Simulation summary

Formula; System; Method; On-site force constant (stiffest axis, with all other atoms held) [eV/Å²]; On-site force constant (middle axis, with all other atoms held) [eV/Å²]; On-site force constant (softest axis, with all other atoms held) [eV/Å²]
zincblende gallium monoarsenide; Te–Si complex (TeAs–SiAs), charge 0, Cs symmetry, atom: the defect's Si, with 4 Ga as neighbours; DFT (r2SCAN); 13.9; 13.3; 12.4
A-type lanthanum sesquioxide; O–Y complex (Oᵢ–Y_{La}), charge 0, at a 6-fold site of O, C1 symmetry, atom: the defect's O, with 1 O, 1 Y and 3 La as neighbours; DFT (r2SCAN); 27.7; 7.60; 4.88